DFT results

the gas-phase protolysis SiCl(CH3)2(NH2) + NH3 → SiCl(CH3)(NH2)2 + CH4; ωB97X-D3(BJ); activation entropy at 298 K and 1 bar (from separated reactants, singlet path) -157.1 J/(mol K); zero-point contribution to the activation enthalpy (from separated reactants, singlet path) -0.5 kJ/mol
formation of CH3Si(CH3)2SiCl2CH3 from Si(CH3)4 and SiCl2 via gas-phase insertion; ωB97X-D3(BJ); activation entropy at 298 K and 1 bar (from separated reactants, singlet path) -173.6 J/(mol K); zero-point contribution to the activation enthalpy (from separated reactants, singlet path) 5.6 kJ/mol
gas-phase reaction EtCpRh(CO)2 + N2H4 → Rh(NH2NH)(CO)2 + EtCpH, EtCpH: 1-ethylcyclopentadiene; ωB97X-D3(BJ); activation entropy at 298 K and 1 bar (from separated reactants, singlet path) -168.7 J/(mol K); zero-point contribution to the activation enthalpy (from separated reactants, singlet path) -5.6 kJ/mol